Computed values

Calculations on SbInO3 [Pnma] with DSH yield a theoretical minimum direct band gap of 3.536 eV.

Calculations on Cu2ZnO4 [Fd-3m] with v2-sregTM yield a density of electronic states g(E) within roughly 0.4 eV on either side of the Fermi level of 0.282 states/eV per atom, a degree of spin polarisation around E_F of 56.09 % and a maximum spin magnetic moment on a single atom of 0.952 Bohr magnetons.

With DFT-r2SCAN, we obtain for Ba2 Cu1 In1 O3 S1 [#129] (sheared by +4.5% between the [110] and [001] axes) a median optical excitation energy of 6.769 eV and a τ of 2.041 GPa.

Calculations on Si13C [I-4m2] with DFT-r2SCAN yield a formation energy per atom of 0.13 eV/atom.

Calculations on Ca2 Se4 Si1 [#65] with HSEsol yield a theoretical E_gap of 0.80 eV.

Calculations on the magnesium tin zinc oxide MgSn3Zn2O6 [#35] with vdW-DF-cx (remark: doubtful: it includes the strain energy of another functional's geometry) yield a formation energy per atom of -1.40 eV/atom.

Calculations on the W-Mn-Fe-Al compound WMnFeAl [#216] with AM05 yield a theoretical E_gap of 0.00 eV.

Calculations on NiAs-type magnesium sulfide with SCAN0 yield a theoretical E_gap of 5.61 eV.

Calculations on the Pt-Ni-Sn compound Pt4Ni3Sn [#139] (spin-unpolarized) with DFT-HSE06 yield a theoretical E_gap of 0.00 eV.

With DFT-r2SCAN, we obtain for the cobalt tungsten silicide Co2WSi3 [#115] an a-axis length of 3.846 Å, a length of lattice vector c of 5.434 Å, a ρ_calc of 7.974 g/cc and a mean nearest-neighbour (NN) spacing of 2.352 Å.

Calculations on the zinc indium antimonide Zn2InSb2 [#139] with DFT-r2SCAN yield a ρ_calc of 6.407 g/cc, a mean nearest-neighbour (NN) spacing of 2.884 Å, an a-axis length of 4.042 Å, a length of lattice vector c of 15.52 Å and a minimum In–neighbor distance d_min of 3.518 Å.

With revTPSS, we obtain for the Ti-Ag compound Ti2Ag3 [#129] a density of electronic states g(E) within roughly 0.2 eV on either side of the Fermi level of 0.501 states/eV per atom, a degree of spin polarisation around E_F of 7.37 % and a maximum spin magnetic moment on a single atom of 0.523 Bohr magnetons.

Calculations on the aluminum gallium tin selenide AlGa3Sn4Se4 [#6] with r²SCAN+rVV10 yield a formation energy per atom of -0.30 eV/atom.

Calculations on Cr4ZrSe8 [P-3m1] with DFT-PBEsol yield a density of electronic states g(E) within roughly 0.4 eV on either side of the Fermi level of 0.430 states/eV per atom, a degree of spin polarisation around E_F of 53.41 % and a maximum spin magnetic moment on a single atom of 2.594 Bohr magnetons.

With SCAN, we obtain for rock-salt mercury telluride (under 1 GPa pressure) a theoretical E_gap of 0.00 eV. When HgTe (F-43m) at ambient pressure is measured, the band gap is 0.0 eV (300 K).

With DFT-HSE06, we obtain for Ba4Zr3Se10 [I4/mmm] a theoretical E_gap of 0.67 eV.

Calculations on In2 S3 Sn3 Te3 [#160] with rVV10 yield a theoretical E_gap of 0.00 eV.

With rVV10, we obtain for xenon difluoride [#139] ([001] axis strained uniaxially by -1.5%) a directionally averaged hole effective mass (harmonic mean) of 1.393 m_e, an E(ε) − E(0) of 0.741 meV/atom and a uniaxial tensile stress (negative in compression) of -0.780 GPa.

Calculations on the W-Pd compound WPd8 [#139] with DFT-PBEsol yield a theoretical E_gap of 0.00 eV.

With SCAN, we obtain for Mo2 S3 Te3 Zr1 [#156] (remark: doubtful) a density of electronic states g(E) within roughly 0.2 eV on either side of the Fermi level of 0.345 states/eV per atom.

With DFT-PBEsol, we obtain for the sodium chromium fluoride NaCrF6 [#225] (at the lattice parameters of NaMoF6) (remark: doubtful: the average over energy may be far from the value at the Fermi level itself, and can even change the other way) a density of electronic states g(E) within roughly 0.2 eV on either side of the Fermi level of 1.001 states/eV per atom.

Calculations on hafnium nitride [#194] (relaxed from P63/mmc) with MACE-MPA-0 (machine-learned potential) yield an elastic tensor component C44 of 124.8 GPa, a Poisson's ratio (Voigt–Reuss–Hill average) of 0.270, an aggregate compressional wave velocity V_P of 5.840 km/s, a v_t (polycrystal) of 3.279 km/s and a Debye temperature from elastic wave velocities of 478.9 K. In experiments on HfN (NaCl type, Fm-3m), the Debye temperature is 291 K (298 K, diffraction, X-ray Debye-Waller factors). In experiments on HfN (cubic, Fm-3m), the Poisson's ratio is 0.25.

Calculations on the Mg-In-Sn-Pb compound MgInSnPb [#99] with SevenNet-l3i5 (machine-learned potential) (remark: doubtful: it relaxed to a cell whose proportions differ from the given one's by over 8%) yield a formation energy per atom of -0.04 eV/atom.

Calculations on the Au-Ag compound AuAg8 [#139] (+1% (001) biaxial strain) with EAM (force field) yield an E(ε) − E(0) of 0.790 meV/atom and a mean in-plane stress σ_∥ (positive = tensile) of 0.716 GPa.

Calculations on AlB2-type hafnium diboride [#191] ([0001] axis strained by +3%, remaining dimensions unchanged) with DFT-PBEsol yield a lowest zone-centre optic mode frequency (negative when imaginary) of 425.4 cm⁻¹.

With DFT-PBEsol, we obtain for the samarium bismuth oxide Sm2BiO2 [#139] a density of electronic states g(E) within roughly 0.2 eV on either side of the Fermi level of 3.367 states/eV per atom, a degree of spin polarisation around E_F of 96.09 % and a maximum spin magnetic moment on a single atom of 5.140 Bohr magnetons.

With DFT-HSE06, we obtain for dicalcium aluminate [#71] (at the lattice parameters of Sr2Al2O5) a mean nearest-neighbour (NN) spacing of 1.888 Å and a mean bond length between the Ca site and its 6 nearest neighbours of 2.515 Å.

With MACE-MPA-0 (machine-learned potential), we obtain for Ca6HfS8 [Fm-3m] (+3% uniaxial strain along [111]) an E(ε) − E(0) of 4.946 meV/atom and a uniaxial tensile stress (negative in compression) of 2.190 GPa.

With DFT-r2SCAN, we obtain for the Lu-Pt-In compound Lu2Pt2In [#127] a formation energy per atom of -1.19 eV/atom.

Calculations on Mo2 S2 Se2 Te2 W1 [#156] (ordering with P3m1 symmetry, 0% of pairs unlike) with r²SCAN+rVV10 yield a V/N of 21.9 Å³/atom.

With OFR2, we obtain for Ga4 In2 Se1 Te5 [#8] an electron effective mass of 0.20 m_e.

Calculations on the tin silicide SnSi5 [#164] with AM05 yield a V/N of 21.9 Å³/atom.